Q: What does r²SCAN+rVV10 give for Rb6HgS4 (P63mc)?
A: The crystallographic density Dx is 3.83 g/cm³, the formation energy with respect to competing phases is -33 meV/atom and the atomisation energy per atom is 2.79 eV atom⁻¹.
Measurements on Rb6HgS4 (P63mc) find a density of 3.8 g/cm³ (hexagonal).

Q: What does a calculation of effective masses (r²SCAN on HSE06's structure, without spin-orbit coupling) give for Li5CdO3 (P2/m)?
A: The average effective mass of the heavier carrier (r2SCAN) is 1.09 m0.

Task: estimate the Boltzmann equation in r²SCAN result for RuPS (P21/c).
Answer: r2SCAN BTE lattice thermal conductivity at 300 K, averaged over x, y and z 38.85 W/(m K)

Task: estimate the HSE06 result for RbZnP (P63/mmc).
Answer: calculated bandgap energy 1.42 eV

Q: What does r²SCAN+rVV10 give for HfTiCu (P4/nmm)?
A: The magnetic moment per atom is 0.00 μB/atom.

Task: estimate the r2SCAN result for Li2Cd2In (R-3m).
Answer: magnetic moment per atom 0.00 μB/atom

Task: estimate the r2SCAN result for LaPaO4 (P4/mmm).
Answer: ε(0) 28.0

Q: What does r2SCAN give for Na3SbSe3 (P213)?
A: The mean atomic volume is 26.1 Å3/atom.